magnesia, defect pair of a Sc-on-Mg substitution and a N-on-O substitution (ScMg–NO), charge state 0, C_4v symmetry by r2SCAN meta-GGA -> length of the defect's N-Sc bond 1.998 angstrom, net μ_spin 0 Bohr magnetons